| Formula | Symmetry | Case | Method | Remark | Result |
|---|---|---|---|---|---|
| LuTaO4 | P2/c, monoclinic | rhodium dopant on a lutetium site, 1 out of 4 | PBEsol | - | ΔE_sub 8.43 eV |
| (1 0 0) B3N2P surface | I-4m2, tetragonal | film 6.9 angstroms in thickness | HISS | doubtful: it includes the strain energy of another functional's geometry | surface energy per unit area 1.38 J m-2 |
| (1 0 0) NbTe4 surface | P4/mcc, tetragonal | film 19.5 angstroms in thickness | MACE-MPA-0 (machine-learned potential) | - | surface energy per unit area 0.12 J m-2 |
| Mg2SiO4 | P-3m1 | Bi substituting for Si, 1 in 6 | r2SCAN | - | net spin magnetization integrated over the cell 1 μ_B; largest atomic spin magnetic moment 0.287 μ_B |
| MgHgZn2Se4 | I-42m, tetragonal | silver dopant on a zinc site, 1 out of 8 | SCAN+rVV10 | doubtful: it includes the strain energy of another functional's geometry | ΔE_sub 2.08 eV |
| BaAgAsTe3 | P2_1/m, monoclinic | - | r2SCAN | - | V/N 31.6 Å³ per atom |
| Zr2Ru12Si7 | P-6, hexagonal | sodium dopant on a zirconium site (18-fold site), 1 out of 4 | r2SCAN+SOC | doubtful: it includes the strain energy of another functional's geometry | ΔE_sub 3.21 eV |
| MgNiN | P4_2/mmc, tetragonal | tin dopant on a magnesium site, 1 out of 8 | PBEsol+DMFT | - | largest paramagnetic-state d-shell local moment at long times 0.207 μ_B; instantaneous d-shell moment (maximum over sites) 1.023 μ_B |
| pyrochlore Gd2Hf2O7 | - | bismuth dopant on a hafnium site, 1 out of 8 | EV93 | - | net spin magnetization integrated over the cell 55 μ_B; largest atomic spin magnetic moment 6.750 μ_B |
| La2PtSn2 | C2/m, monoclinic | - | PET-OMAD-S (machine-learned potential) | - | Voigt–Reuss–Hill shear modulus 26.19 GPa; Hill-averaged Young's modulus 70.21 GPa; polycrystalline Poisson's ratio ν (Hill average) 0.340; longitudinal sound velocity v_l (polycrystalline) 3.478 km s⁻¹; transverse sound velocity v_t of the polycrystalline aggregate 1.711 km s⁻¹; elastic-constant Debye temperature T_D 192.2 K |
| Ta2Ti3WMo10 | Pmmm | - | rev-vdW-DF2 | doubtful: it includes the strain energy of another functional's geometry | enthalpy of mixing ΔH_mix from the P42/mmc end members TaW2Mo5 and TaTi2Mo5 -25.00 meV atom⁻¹ |
| WNiAl | Cmmm, orthorhombic | - | r2SCAN+rVV10 | - | ΔH_f -0.13 eV/atom |
| Sr8AsP5 | I-4, tetragonal | neutral strontium vacancy (site 2 of 2), 28-atom simulation cell | MGGAC | - | electronic density of states near the Fermi level (within about 0.4 eV) 0.906 states/eV per atom |
| Ru2CoCu4Al | R3m, rhombohedral | lead dopant on an aluminum site, 1 out of 4 | PET-OMat-S (machine-learned potential) | - | ΔE_sub 2.46 eV |
| (11-20) Ba2Pd6AlSb surface | R-3m, rhombohedral | film 6.8 angstroms in thickness | HISS | doubtful: it includes the strain energy of another functional's geometry | surface energy per unit area 0.81 J m-2 |
| Ag5Cu4 | R3 | Au substituting for Ag (site 1 of 3), 5% Au | vdW-DF-C09 | - | electronic density of states near the Fermi level (within about 0.4 eV) 0.280 states/eV per atom |
| MnCo2Al | P4/mmm, tetragonal | neutral cobalt vacancy, relative to the pure elements, supercell of 32 atoms | PBEsol | - | energy of formation 1.83 eV |
| (1 0 0) LaAgOSe surface | P4/nmm, tetragonal | film 8.2 angstroms in thickness | HISS | - | CBM depth below vacuum 2.25 eV |
| La3Au3AsP2H3 | R3, rhombohedral | - | r2SCAN | - | directional harmonic mean hole mass ⟨1/m_h*⟩⁻¹ 0.250 m_e; Voigt–Reuss–Hill shear modulus 48.28 GPa; Hill-averaged Young's modulus 122.2 GPa; enthalpy of mixing ΔH_mix from the P3m1 end members LaAuAsH and LaAuPH -2.839 meV atom⁻¹; polycrystalline Poisson's ratio ν (Hill average) 0.266; longitudinal sound velocity v_l (polycrystalline) 4.155 km s⁻¹ |
| MgGdAg | P31m, trigonal | hafnium dopant on a gadolinium site, 1 out of 9 | PBEsol | not the ground state | ΔE_sub 1.19 eV |
| Zr2MoCu | P4/mmm, tetragonal | - | LDA | doubtful: it includes the strain energy of another functional's geometry | ΔH_f -0.10 eV/atom |
| Ba3ScAlBi4 | Cm, monoclinic | - | r2SCAN | - | mean Sc–neighbor distance (4 nearest neighbors) 2.920 Å; mean Al–neighbor distance (4 nearest neighbors) 2.901 Å |
| Ag4Zn5Al | P4/mmm, tetragonal | - | r2SCAN | - | electronic density of states near the Fermi level (within about 0.2 eV) 0.260 states/eV per atom |
| ScPtAgZn | F-43m, cubic | - | MACE-MPA-0 (machine-learned potential) | - | bulk modulus B 105 GPa |